Simulation summary

At the r2SCAN+rVV10 level, PmTaBr8 (P4/mmm, no. 123) shows a D_calc of 4.31 g/cm³ and a decomposition energy ΔEd (compound minus competing phases) of 192 meV atom⁻¹.
According to G0W0 from HSE06 with spin-orbit coupling, Sb4As2Te3 (P-3m1) (start: HSE06) has a signed inversion gap at the G0W0 level (negative when bands are inverted) of -0.88 eV.